Computed values

## AgCrP2Se6, sheet, +1.2% uniaxial strain in its plane, at right angles to a shortest lattice vector
LDA results
magnetization M: 0.30 μB/atom

## ReMn₅Pt₂ [P4/mmm, #123], -1.5% biaxial strain parallel to (001)
PBE results
magnetization M: 0.36 μB/atom

## VSe2, sheet
PW91 results
magnetization M: 0.13 μB/atom

## Mn2P2S3Se3 [R3], +3% biaxial strain in the (0001) plane
rev-vdW-DF2 results
magnetization M: 0.00 μB/atom

## NbMoO5 [Amm2]
RPBE results
magnetization M: 0.10 μB/atom

## MnPdTe₂ [P3̄m1, #164], under uniaxial strain of -1% in the [0001] direction
PBE results
magnetization M: 0.87 μB/atom

## SnVS₃Se [P3m1, #156], pressure: 6 GPa
r2SCAN+rVV10 results
magnetization M: 0.15 μB/atom

## CrSBr (chromium sulfur bromide), nanosheet, εyy = +2.4%, other strain components zero, y in-plane and ⊥ shortest lattice vector
MS2 results
magnetization M: 1.00 μB/atom